Computed values

When AuNiAg₄ [P4/mmm] is calculated with HISS, the lowest zone-center optical phonon frequency (negative if imaginary) is 53.11 1/cm.
When PtPd₅Ta₄ [Cmmm] is calculated with PBEsol, the lowest zone-center optical phonon frequency (negative if imaginary) is 81.15 1/cm.
When NiCaGeSi₂ [I4mm] is calculated with HISS, the theoretical energy gap is 0.00 eV.
When In₃P₂As [P3̄m1] (uniaxial [0001] strain of +0.5%) is calculated with PBEsol, the c-axis resistivity–mean free path product is 10.49 10⁻¹⁶ Ω m², the strain energy is 0.157 meV atom⁻¹ and the axial stress under uniaxial loading (tensile positive) is 0.362 GPa.
We ran r2SCAN on MnTiBa₂Se₆ [P3̄m1] (+1.5% (0001) biaxial strain) (remark: not the ground state) and found that its density of states within about 0.2 eV of the Fermi energy is 0.196 states/eV per atom, its electron spin polarization in an energy window around EF is 35.48 %, its maximum atom-resolved spin moment is 3.283 Bohr magnetons, its strain energy is 3.222 meV atom⁻¹ and its half-trace of the in-plane stress tensor (compression negative) is 1.308 GPa.
When macedonite (TiPbO₃) (uniaxial [100] strain of -3.6%) is calculated with HSE06, the theoretical energy gap is 3.06 eV.
When Al₂Sr₃As₄ [C2/c] (+1.5% (100) biaxial strain) is calculated with PBEsol+D3(BJ), the theoretical energy gap is 1.14 eV.
We ran r2SCAN on SnRhCo₂Y₂ [C2/m] (in the unit cell of Y₂Co₂RhGe) and found that its density of states within about 0.2 eV of the Fermi energy is 0.791 states/eV per atom.
When Ag₂SiTe₃ [P2₁/c] is calculated with r2SCAN, the polycrystalline shear modulus in the Voigt-Reuss-Hill approximation is 13.10 GPa, the Young's modulus (Voigt–Reuss–Hill average) is 34.39 GPa, the νH is 0.312, the polycrystalline longitudinal elastic wave velocity vl is 2.861 km/s and the transverse elastic wave velocity in the polycrystal is 1.495 km/s.
We ran optB88-vdW on Ta2HfAsP2 [Amm2] and found that its density of states within about 0.2 eV of the Fermi energy is 0.682 states/eV per atom.
We ran HSE06+D3(BJ) on Ta₂Se [P4/nmm] (uniaxial [110] strain of -0.8%) (remark: without LO-TO splitting) and found that its highest optical phonon frequency at Γ is 234 1/cm.
When Al2Ge [P-3m1] is calculated with rVV10, the cell volume per atom is 20.1 Å³ per atom.
We ran PBEsol on Y2CuAl [P4/mmm] and found that its bulk resistivity × MFP, directional mean is 17.40 10⁻¹⁶ Ω m², its product of resistivity and electron mean free path in the ab plane is 22.71 10⁻¹⁶ Ω m², its c-axis resistivity–mean free path product is 11.86 10⁻¹⁶ Ω m², its νH is 0.270, its polycrystalline longitudinal elastic wave velocity vl is 4.889 km/s and its transverse elastic wave velocity in the polycrystal is 2.744 km/s.
We ran r2SCAN on Ba₃BSbO₃ [P6₃/mmc] and found that its density is 4.957 g/cc, its mean nearest-neighbour distance is 2.186 Å, its lattice constant a is 5.594 Å, its c is 14.65 Å and its mean first-shell distance at the Ba site is 2.781 Å.
When Ca2V2O7 [C2/m] is calculated with PBEsol, the polycrystalline shear modulus in the Voigt-Reuss-Hill approximation is 30.03 GPa, the Young's modulus (Voigt–Reuss–Hill average) is 79.80 GPa, the Γ-point frequency of the computational cell's topmost phonon branch is 921.2 1/cm, the νH is 0.329, the polycrystalline longitudinal elastic wave velocity vl is 6.223 km/s and the transverse elastic wave velocity in the polycrystal is 3.144 km/s.
When Hf2TaSe4Te2 [P3m1] is calculated with HSE06+D3(BJ), the lowest zone-center optical phonon frequency (negative if imaginary) is 24.55 1/cm.